Calculated properties

HCOOH on Ru(10-15) by r2SCAN+rVV10//rev-vdW-DF2 (remark: the same calculation in rev-vdW-DF2 missed its lab check on binding energies; some starts fell apart, so it may be short-lived) -> adsorption Gibbs free energy ΔG_ads(T, p) at T = 200 °C and p = 10 Pa, harmonic approximation -0.33 eV, adsorption Gibbs free energy ΔG_ads(T, p) at T = 300 °C and p = 10 Pa, harmonic approximation -0.07 eV, adsorption Gibbs free energy ΔG_ads(T, p) at T = 400 °C and p = 10 Pa, harmonic approximation 0.19 eV
cyclo-CH2CH2CH2CH2CHCH_ads at the Mo(111) surface by r2SCAN+rVV10//rev-vdW-DF2 (remark: the same calculation in rev-vdW-DF2 missed its lab check on binding energies) -> adsorption Gibbs free energy ΔG_ads(T, p) at T = 200 °C and p = 10 Pa, harmonic approximation -0.63 eV, adsorption Gibbs free energy ΔG_ads(T, p) at T = 300 °C and p = 10 Pa, harmonic approximation -0.35 eV, adsorption Gibbs free energy ΔG_ads(T, p) at T = 400 °C and p = 10 Pa, harmonic approximation -0.07 eV